DFT results

GaSb (space group F-43m, cubic) (in hydrostatic tension) was studied in r2SCAN, where its hydrostatic tensile stress (at 12% mean linear strain) equals 7.93 GPa, its hydrostatic tensile stress (at 14% mean linear strain) equals 8.02 GPa, its hydrostatic tensile stress (at 16% mean linear strain) equals 8.00 GPa and its hydrostatic tensile stress (at 18% mean linear strain) equals 7.83 GPa.
Within RPBE, AlTi (space group P4/mmm, tetragonal) (L10 structure, in hydrostatic tension) is found to have a hydrostatic tensile stress (at 0.8% mean linear strain) of 2.47 GPa, a hydrostatic tensile stress (at 2% mean linear strain) of 5.72 GPa, a hydrostatic tensile stress (at 4% mean linear strain) of 10.1 GPa, a hydrostatic tensile stress (at 6% mean linear strain) of 13.3 GPa, a hydrostatic tensile stress (at 8% mean linear strain) of 15.7 GPa and a hydrostatic tensile stress (at 10% mean linear strain) of 17.3 GPa.
AlAs (space group F-43m, cubic) (in hydrostatic tension) was studied in PBEsol, where its hydrostatic tensile stress (at 12% mean linear strain) equals 11.5 GPa, its hydrostatic tensile stress (at 14% mean linear strain) equals 11.8 GPa, its hydrostatic tensile stress (at 16% mean linear strain) equals 11.8 GPa, its hydrostatic tensile stress (at 18% mean linear strain) equals 11.6 GPa and its hydrostatic tensile stress (at 20% mean linear strain) equals 11.4 GPa.